formula & space group & case & functional & remark & result \\
\hline
a Ga dangling bond (backed by three N) with added O near the interface of Al2O3 on Al0.25Ga0.75N(0001) & - & 0.8 Å into the Al0.25Ga0.75N from interface 1, the Ga face, (0001), of Al0.25Ga0.75N against Al2O3 & DFT (r2SCAN) & one site in one model; shallow levels aren't counted; a lower structure may be missing; the passivant also bonds to other atoms & stable charge state at the VBM of Al0.25Ga0.75N 1 e; most stable defect charge when the Fermi energy is at the bottom of the Al0.25Ga0.75N conduction band -1 e \\
the reaction Si2H6* → SiH3SiH2* + H* on Ru(10-15) precovered with 5.9 Si per nm² & - & 1.35 nm² cell & harmonic transition-state theory on RPBE//rev-vdW-DF2 & - & log10 of the probability of reaction per surface impingement from the gas at 300 °C 0.0 \\
a-Ga-Zn-O (cation ratio Ga:Zn = 1:2) & - & 11 O atoms (those within 4 Å of the defect) at an O vacancy (charge 0; the missing O was bonded to 4 Zn; nearest metals Zn at 1.4 Å, Zn at 1.4 Å, Zn at 1.7 Å, Zn at 3.1 Å and Zn at 3.4 Å) & DFT (r2SCAN) & not checked against measurements; a learned potential made the glass & average defect-induced change in the initial-state O 1s binding energy of the same atoms -0.25 eV \\
cubic boron nitride & - & carbon–magnesium defect pair (C_B–Mg_B), charge -1, spin 1/2, about C1 symmetry, nucleus: B with 4 N at 1.54 to 1.57 Å, 2.31 Å from the atom with the most spin & hybrid DFT (HSE06) & this charge is never the stable one & nuclear quadrupole coupling constant of ¹¹B 0.28 MHz; asymmetry of the EFG tensor 0.77; net spin within the atom's Voronoi cell 0.021 electrons; s-orbital spin population in the atom's PAW sphere 0.003 electrons; local p-channel spin population (PAW-sphere projection) 0.006 electrons \\
gas-phase dissociative ionization e⁻ + NiH(iPr-amd) → NiH⁺ + iPr-amd + 2 e⁻ & - & iPr-amd: N,N'-diisopropylacetamidinato & B2GP-PLYP-D3(BJ)//ωB97X-D3(BJ) & not checked against measurements & thermochemical threshold E_th(0 K) 11.70 eV \\
AlI4(ads) → AlI3(ads) + I(ads) on Al/Cu-terminated η2-CuAl(001) in the b < c < a axis setting & - & - & rev-vdW-DF2 & this method missed its lab check & activation energy (E_a) relative to the adsorbed reactant state 0.03 eV \\
α-cristobalite SiO2(101) with 4.9 single silanols per nm² & - & C atom (in C4H9O2Sb; bonded to 2 H, O and C) of the adsorbed product of the step O-Sb(OEt)2* + H → O-Sb(OEt)(OCHMe)* + H2 (earlier: Sb(OEt)3 binds at O-H and loses OEt as EtOH), coverage 0.61 per nm² & r²SCAN ΔSCF on r²SCAN+rVV10 geometries & not checked against measurements; the product may have lower forms & initial-state part of the C 1s shift (relative to C bonded to 2 H, O and C in gaseous Sb(OEt)3) 0.69 eV \\
(2×1)-reconstructed Si(001) slab with the remaining surface sites capped by H atoms & - & reaction GeCl3* + H* → GeCl2* + HCl(g) (elimination from an adsorbed fragment; the group's Cl leaves with the other site's H) at neighbouring atoms of two dimers in one row (Ge-GeCl3 and Ge-H), cell area 2.36 nm² & transition-state theory on rev-vdW-DF2//r²SCAN+rVV10 & not checked against measurements; its electronic state is in doubt; the products lie above the transition state & log10 of the barrier-crossing rate constant (k in s⁻¹) at 400 °C 1.1; log10 of the barrier-crossing rate constant (k in s⁻¹) at 600 °C 4.1; log10 of the barrier-crossing rate constant (k in s⁻¹) at 800 °C 6.0; log10 of the barrier-crossing rate constant (k in s⁻¹) at 1000 °C 7.4 \\
polar o-Hf0.5Zr0.5O2 with 12.5% of the cations replaced by La and 3.12% of the O sites left vacant as compensation & - & Hf14Zr14La4O62 SQS (one configuration), (111) film strained biaxially by +2%, collective polarization reversal, anions crossing the cation planes, Pbcm-mediated & r²SCAN+rVV10 & the polar phase is strongly distorted; includes an atom's hop to another site & transition-state cell volume normalised by the number of cation sites 35.37 Å^3; calculated VBM–CBM gap (at the transition state) 3.62 eV \\
otherwise H-covered Si(110) & - & reaction SiHCl3(g) → SiCl3* + H* (dissociative adsorption) at two top atoms that face each other across a trough (bare Si and bare Si), 1.25 nm² cell & r²SCAN+rVV10 & - & Si-Si bond length of the newly formed bond in the product 2.36 Å; formed H-Si bond length in the final state (FS) 1.49 Å \\
freestanding ZrO2 membrane with (-111) faces and 6 cation layers, derived from the monoclinic P21/c polymorph & - & clean, 1 Nb in place of Zr plus 1 N in place of O per 44 Å² surface cell, dopants in the second cation layer & PBEsol on r²SCAN+rVV10 geometries & not checked against measurements & ΔE_sol for host + monoclinic NbON → Nb-doped host + monoclinic ZrO2 0.402 eV per Nb; change in vacuum-level offset upon doping (face nearer the dopants minus far face) 0.12 eV \\
zircon-type hafnium silicate & - & vanadium atom occupying a hafnium lattice site, overall spin moment 1 μB when the defect charge is 0, 2 μB when it is -1 & DFT (r2SCAN) & such values missed their lab check & emission FWHM at 0 K for hole capture in charge state -1 0.50 eV \\
a-In-Zn-O (cation ratio In:Zn = 2:1) & - & O atom (neighbours Zn at 2.02 Å (which has 4 O), In at 2.10 Å (5 O), In at 2.25 Å (6 O), In at 2.28 Å (6 O); 2.65 Å from the defect) at an O vacancy holding one H (charge +1; as H on metal; the missing O was bonded to 3 In and 1 Zn; nearest metals In at 2.0 Å, Zn at 2.2 Å, In at 2.2 Å, In at 2.7 Å and Zn at 3.3 Å) & DFT (r2SCAN) & not checked against measurements; a learned potential made the glass; without the cell's charged background, about 0.2 eV higher per unit of positive charge; with the core hole its sign may differ & O 1s binding energy shift without final-state effects, relative to the O average in the defect-free film 0.46 eV; ΔE_B(O 1s, initial state) with respect to the same site in the defect-free cell 0.31 eV \\
S on Si's site with added H near the interface of Si3N4 on Si(001) & - & 3.3 Å into the Si from interface 1 & DFT (r2SCAN) & one site in one model; includes a wider rearrangement of the stack; not checked against measurements & binding energy with respect to the hydrogen interstitial 8.5 Å deep in the silicon (positive when bound) for a Fermi level at the silicon conduction band edge 2.24 eV \\
Cu (copper) & Fm-3m & fluorine atoms randomly occupying copper lattice sites, 2.9 for every 100 atomic sites of the perfect crystal & LDA on PBEsol geometries & many defects may have changed form on relaxing & N(E_F) 0.29 states/(eV atom) \\
transition state for gas-phase ligand exchange between SiH2ClCH3 and Al(CH3)3 to give SiH2(CH3)2 and Al(CH3)2Cl & - & on the S = 0 spin surface & ωB97X-D3(BJ) & - & length of the Si-Cl bond being cleaved 2.35 Å; order of the breaking silicon-chlorine bond from Mayer analysis 0.62; length of the Al-C bond being cleaved 2.05 Å; order of the breaking aluminum-carbon bond from Mayer analysis 0.69; distance between the Si and C atoms of the bond being made 2.41 Å; Mayer bond order between the bond-forming Si and C atoms 0.45 \\
AlH2F adsorbed on Al-terminated Ni2Al3(10-11) & - & - & RPBE//rev-vdW-DF2 & the same calculation in rev-vdW-DF2 missed its lab check on binding energies & harmonic ΔG_ads at 200 °C, 10 Pa -0.58 eV; harmonic ΔG_ads at 300 °C, 10 Pa -0.32 eV; harmonic ΔG_ads at 400 °C, 10 Pa -0.07 eV \\
ZnO (zinc oxide) & - & gallium–vacancy defect pair (Ga_Zn–V_Zn), overall spin moment 1 μB when the defect charge is 0, 0 μB when it is -1 & HISS & such barriers missed their lab check, and real ones can be far lower & classical activation energy for electron capture at charge 0, from the CC diagram 0.22 eV; Marcus barrier for conduction-band electron capture by the 0 charge state 0.32 eV; Marcus hole-capture barrier, q = -1 0.03 eV \\
pristine (001) surface of β-Mo2N & - & ordered monolayer of the thiol C18H38S (R-SH → RS* + ½ H2, R = octadecyl), molecules packed at 3.69 per nm², 2 to a cell & r²SCAN+rVV10 on rev-vdW-DF2 geometries & this kind of calculation missed its lab check; r2SCAN+rVV10's magnetism here may be an artefact; such changes were mostly too negative & work function change upon coating -0.85 eV \\
interfacial Pt in Mo(110)/bcc Ta(110) matched in a coincidence cell & - & 1 solute per 0.63 nm², 9:8 surface unit cell match, twist angle 19.5°, Ta strain 1.1% and 1.1% & DFT (r2SCAN) & not checked against measurements; an idealized interface, with no sites tried inside the Ta; an atom of the conductor has entered the other material & segregation energy E_seg^surf for the Ta free surface exposed by fracture, measured from a substitutional bulk Mo site (< 0 if bound) -2.98 eV \\
slab of AlN(10-10) with one OH adsorbed at each top-layer Al site and one H at each top-layer N site & - & etch step *Al + *OH + HF(g) + NH3(g) → *Al-F + H2O(g) + NH3(g) (HF turning OH into H2O, with NH3 as the proton's relay), cell area 0.93 nm² & RPBE//r²SCAN+rVV10 & not checked against measurements; a higher saddle may lie on the way; the saddle covers only a later part of the step; the saddle covers only part of the step; the surface is metastable, as it has a lower form & activation energy of the reverse reaction starting from the adsorbed products 0.47 eV \\
Ti & P63/mmc & free-standing 0.45 nm thick (10-11) film, 4 atomic layers, both faces Ti-terminated and cut 0.37 Å above the next layer & PBEsol on rescaled r²SCAN geometries & not checked against measurements & energy ΔE above the bulk crystalline phase (T = 0 K) 0.900 eV/atom; (E − E_bulk)/A at 0 K (A the nominal surface area) 1.90 J/m² \\
H2F3⁻-mediated Si–N bond breaking in the Si(NHSiH3)(OH)2-NHSiH3 cluster model of silicon nitride in water & - & with 3 extra explicit water molecules and 1 M etchant, via an associative route & r²SCAN-D4/SMD//B3LYP-D4 & this method missed its lab check; ωB97M-V's Si-N barriers are far below those from measured etch rates & effective activation Gibbs energy at 25 °C (maximum rise above the lowest preceding minimum, reactants included) 42.8 kJ/mol; log10 k (Eyring, per bond, k in s⁻¹, 25 °C, 1 M etchant) 5.3 \\
ZB Zn0.67Mg0.33O containing aluminum dopants on 12.5% of cation sites and compensating cation vacancies at a site fraction of 6.25% & - & fully relaxed, single Zn23Mg16Al6O48 SQS & r²SCAN+rVV10 & not checked against measurements & lattice parameter a 4.511 Å \\
Mn_4/ML-MoSe2 (ML = monolayer) & - & most stable horizontal arrangement & r²SCAN+rVV10 & - & shortest Mn-Mn internuclear distance in the cluster 2.71 Å; min. distance to a surface selenium atom 2.58 Å; Bader charge transfer from the cluster to the support (positive when the cluster loses electrons) 1.50 e; net spin magnetization of the cluster by Hirshfeld partitioning 8.7 μ_B; adhesion energy of the cluster to the support, without cluster relaxation energy (positive = attractive) 2.86 eV \\
ScF3(100) (6-fold coordinated site) & - & ligand transfer F* + SiCl4 → Cl* + SiFCl3, which hands Cl to a top Sc atom (originally bonded to 6 F), 1.62 nm² supercell & transition-state theory on ωB97M-V//r²SCAN+rVV10 & r2SCAN+rVV10 missed its lab check on barriers & log10 of the pseudo-first-order rate constant in s⁻¹ per free site, from the gas at 1 Torr and 150 °C 4.4; log10 of the pseudo-first-order rate constant in s⁻¹ per free site, from the gas at 1 Torr and 250 °C 3.7; log10 of the pseudo-first-order rate constant in s⁻¹ per free site, from the gas at 1 Torr and 350 °C 3.2; log10 of the rate constant (s⁻¹) from the adsorbed state at 150 °C 8.5; log10 of the rate constant (s⁻¹) from the adsorbed state at 250 °C 9.1; log10 of the rate constant (s⁻¹) from the adsorbed state at 350 °C 9.5 \\
GaN (gallium nitride) & - & zinc–zinc defect pair (Zn_Ga–Zn_Ga), charge 0, spin 1, about Cs symmetry, nucleus: N with 2 Ga at 1.93 Å and 2 Zn at 2.06 Å, with the most spin & hybrid DFT (HSE06) & probably depends on the cell's size & isotropic hyperfine parameter A_iso of ¹⁴N 10.1 MHz; dipolar hyperfine coupling T of ¹⁴N (A∥ = A_iso + 2T) 12.1 MHz; quadrupolar coupling constant C_Q for nitrogen-14 3.53 MHz; asymmetry of the EFG tensor 0.24; net spin within the atom's Voronoi cell 0.603 electrons; s-orbital spin population in the atom's PAW sphere 0.015 electrons \\
amorphous Al2O3 capacitor with TiN(001) electrodes and 5.2 excess O atoms per nm² & - & N atom (bonded to 5 Ti at 2.04 to 2.20 Å; 2.3 Å from the defect's centre; in the electrode's outer plane) at Si on Al's site (2.2 Å into the amorphous Al2O3 from the electrode's outer plane) in a stack & LAK ΔSCF on r²SCAN geometries & atoms' shifts narrowly missed their lab check; one small model of the interface; the stack has a lower, rebuilt form & N 1s core-electron binding energy (CEBE) from the Fermi level, with one-line calibration to experiment 396.40 eV; N 1s core-level shift relative to the mean binding energy inside the defect-free electrode -0.84 eV \\
amorphous multicomponent oxide with In, Ga and Zn cations in a mole ratio of 2:3:1 & - & O atom (neighbours Zn at 1.98 Å (which has 4 O), Ga at 2.04 Å (5 O), In at 2.12 Å (5 O), In at 2.25 Å (6 O); 5.03 Å from the defect) at an O vacancy holding one H (charge 0; as H on metal; the missing O was bonded to 1 In and 2 Ga; nearest metals Ga at 1.7 Å, In at 2.2 Å, Ga at 2.4 Å, Ga at 3.4 Å and Ga at 3.8 Å) & HSE06 on r²SCAN geometries & not checked against measurements; a learned potential made the glass; this form is never the stable one in HSE06 & Fermi contact coupling A_iso of ¹⁷O -76.0 MHz; principal value of A(¹⁷O) with the smallest magnitude -62.0 MHz; intermediate-magnitude principal value of the ¹⁷O hyperfine tensor -62.0 MHz; principal ¹⁷O hyperfine coupling constant of largest magnitude -105 MHz \\
alpha-aluminum oxide & R-3c & zirconium–hydrogen defect pair (Zr_Al–H_i), charge -2, spin 1, about C3 symmetry, nucleus: Al with 6 O at 1.81 to 1.99 Å, 3.64 Å from the atom with the most spin, mean of 3 alike & PBEsol on HSE06 geometries & not a gapped ground state in this method & ²⁷Al quadrupolar coupling constant -4.54 MHz; net spin within the atom's Voronoi cell 0.004 electrons \\
wz-AlN:Li,Ti with 2.08% Li and 4.17% Ti as percentages of all cation sites & - & zero pressure, single Al45Ti2LiN48 SQS realization, uniform (no nucleation or domain walls) switching through the layered hexagonal structure & HSE06 on r²SCAN+rVV10 geometries & - & calculated VBM–CBM gap (at the transition state) 3.18 eV \\
a-In-Ga-O (cation ratio In:Ga = 2:1) & - & O atom (bonded to 1 In and 2 Ga; 2.93 Å from the defect) at interstitial H (charge -1; as a hydroxyl; nearest metals In at 2.4 Å, In at 2.5 Å, In at 2.5 Å, In at 2.6 Å and Ga at 3.0 Å) & DFT (r2SCAN) & such values missed their lab check; a learned potential made the glass; metals trap two of the electrons, and in HSE06 such forms are almost never as stable as charge +1; includes a lasting rearrangement of the glass; the sign means little, as η is near 1 & ¹⁷O quadrupole coupling constant (C_Q) 3.75 MHz; asymmetry η_Q of the quadrupole coupling tensor 1 \\